Simulation summary

With r²SCAN+rVV10, we obtain for the (010) surface of KSbSeS [Cc, no. 9] an ionisation energy of 5.02 eV. Calculations on the (110) surface of MnGeO$_4$ [P2/c, no. 13] with DFT-r2SCAN yield an ionisation energy of 7.55 eV. With DFT-r2SCAN, we obtain for the (112) surface of Ba3SiO5 [I4/mcm] an ionisation energy of 2.48 eV. With DFT-r2SCAN, we obtain for the (010) surface of WSrO$_4$ [P2$_1$/c, no. 14] an ionisation energy of 7.63 eV. Calculations on the (10$\bar{1}$4) surface of CoCrB$_2$O$_6$ [R$\bar{3}$, no. 148] with r²SCAN+U yield an ionisation energy of 7.05 eV. With r²SCAN+rVV10, we obtain for the (010) surface of FeSbSe [P21/c] (no spin) an ionisation energy of 4.85 eV. With DFT-r2SCAN, we obtain for the (100) surface of TlGe2BO6 [I41/a] an ionisation energy of 6.46 eV. With DFT-r2SCAN, we obtain for the (001) surface of Nb$_3$Ta$_2$Cs$_5$O$_{10}$F$_{10}$ [I4/m, no. 87] an ionisation energy of 5.02 eV. With DFT-r2SCAN, we obtain for the (310) surface of Be$_7$SiN$_6$ [C222, no. 21] an ionisation energy of 5.19 eV. Calculations on the (10$\bar{2}$) surface of Bi$_2$Si$_2$O$_7$ [P2$_1$/c, no. 14] with DFT-r2SCAN yield an ionisation energy of 5.77 eV. With DFT-r2SCAN, we obtain for the (001) surface of Ag$_2$KSbS$_4$ [I$\bar{4}$2m, no. 121] an ionisation energy of 5.50 eV. With DFT-r2SCAN, we obtain for the (0001) surface of Mg$_2$CaN$_2$ [P$\bar{3}$m1, no. 164] an ionisation energy of 3.23 eV. Calculations on the (110) surface of TiMnSiO$_5$ [P$\bar{1}$, no. 2] with r²SCAN+U yield an ionisation energy of 6.68 eV. Calculations on the (001) surface of BeCu$_2$GeS$_4$ [I$\bar{4}$2m, no. 121] with DFT-r2SCAN yield an ionisation energy of 4.70 eV. Calculations on the (0001) surface of Nb$_2$TaLiNa$_2$O$_6$ [P$\bar{6}$m2, no. 187] with DFT-r2SCAN yield an ionisation energy of 1.20 eV. Calculations on the (11-1) surface of ErBiO4 [P2/c] with DFT-r2SCAN (remark: 4f levels left out) yield an ionisation energy of 7.11 eV. With DFT-r2SCAN, we obtain for the (110) surface of CuLiO [I4/mmm, no. 139] an ionisation energy of 3.86 eV. With r²SCAN+rVV10, we obtain for the (0001) surface of MoB$_2$S$_4$ [P$\bar{3}$m1, no. 164] an ionisation energy of 5.53 eV. With r²SCAN+rVV10, we obtain for the (0001) surface of LiAlP2Se6 [P-31c] an ionisation energy of 6.22 eV. With DFT-PBEsol, we obtain for the (10-11) surface of Cs6ZnTl6Ge6 [R-3] an ionisation energy of 2.48 eV. With DFT-r2SCAN, we obtain for the (12$\bar{3}$0) surface of SiC [P6$_3$, no. 173] an ionisation energy of 5.61 eV. As measured, SiC (cubic, F-43m) has an ionisation energy of 7 eV (photoemission threshold). With r²SCAN+U, we obtain for the (001) surface of MnTe$_2$O$_5$ [Pbcn, no. 60] an ionisation energy of 4.44 eV. Calculations on the (001) surface of LaV3O9 [P21/m] with DFT-r2SCAN yield an ionisation energy of 7.79 eV. Calculations on the (110) surface of Sn$_2$Ag$_3$Ge$_3$P$_6$ [I$\bar{4}$3m, no. 217] with r²SCAN+rVV10 yield an ionisation energy of 5.12 eV. With DFT-r2SCAN, we obtain for the (001) surface of RbSnBi [Pnma] an ionisation energy of 3.65 eV. Calculations on the (001) surface of Li3CoTa2O8 [C2/m] (no spin) with r²SCAN+rVV10 yield an ionisation energy of 4.80 eV. Calculations on the (10$\bar{1}$2) surface of HgAs$_2$O$_6$ [P$\bar{3}$1m, no. 162] with DFT-r2SCAN yield an ionisation energy of 7.63 eV. Calculations on the (102) surface of Ga$_2$MgGeP$_4$ [I$\bar{4}$2m, no. 121] with DFT-r2SCAN yield an ionisation energy of 5.54 eV. Calculations on the (010) surface of InZnSbTe [Pca2$_1$, no. 29] with DFT-r2SCAN yield an ionisation energy of 5.09 eV. With DFT-r2SCAN, we obtain for the (116) surface of MgGe$_3$P$_2$ [I$\bar{4}$m2, no. 119] an ionisation energy of 5.04 eV. Calculations on the (010) surface of SnWO4 [Pnna] with r²SCAN+U yield an ionisation energy of 5.25 eV. With r²SCAN+rVV10, we obtain for the (510) surface of Sn$_4$Li$_6$S$_5$ [C2/m, no. 12] an ionisation energy of 4.41 eV.